Simulation summary

CsI2 (space group C2/m)
functional: DD-r2SCANH
calculated band gap: 3.1 eV